Q: What does r2SCAN (VASP, relaxed) give for arsenic replacing silicon at site 1 (surrounded by 2 Ge and 2 Si) in atomic layer 3 of sample 9 of an amorphous Ti0.50(Si,Ge)0.50 contact on Si0.5Ge0.5?
A: The segregation energy ΔE_seg vs. bulk is -0.323 eV, the electron barrier height shift is -0.363 eV and the volume expansion caused by the dopant is 9.69 Å3.

Task: estimate the HSE06 with spin–orbit coupling result for B for Ge in the film (site 3, with 5 Ti and 2 Ge as neighbours) at a contact of amorphous Ti0.50(Si,Ge)0.50 on Si0.5Ge0.5, sample 3.
Answer: segregation energy ΔE_seg vs. bulk -0.233 eV and electron barrier height shift -0.0534 eV